Simulation summary

When an ordered monolayer of the phosphonic acid C6H7O3P (R-PO(OH)2 → RPO3H* + ½ H2, R = phenyl) on bare W(110) (4.04 molecules per nm², 2 per cell) is calculated with BEEF-vdW on rev-vdW-DF2 geometries (remark: this kind of calculation missed its lab check; such changes were mostly too negative), the ΔWF upon coating is -2.92 eV. We ran rev-vdW-DF2 on bilayer α-In₂Se₃ with AbBcA BaCcB stacking (tetrahedral sides facing away from each other) (stacking order: bottom → top, anions: uppercase) (remark: not checked against measurements; a layer's own planes slip at some shifts, so it may keep its form only by symmetry) and found that its electrostatic potential difference (vacuum above minus vacuum below) is 32.1 mV, its ω_shear (rigid layers) is 12.9 cm-1, its layer-breathing mode (LBM) frequency for rigid layers is 21.8 cm-1 and its electrostatic potential offset Δφ of the upper layer relative to the lower (averaged over atomic positions) is 32.4 mV. When a Gd atom occupying a Si lattice site (GdSi) in 3C-carborundum (net charge -1 e) is calculated with r2SCAN + T-matrix (remark: not checked against measurements; the defect's scattering is probably a little low; a weak resonance can come from the cell's size), the phonon-scattering resonance frequency f_res is 3.3 THz. We ran scalar-relativistic MP2 on an isolated pair of neutral Ni and Tc atoms (lowest electronic state found, spin-unrestricted) (remark: less sure, as one determinant describes the pair poorly; unlike r2SCAN's) and found that its excess of α over β electrons at an interatomic distance of 2 Å is 3.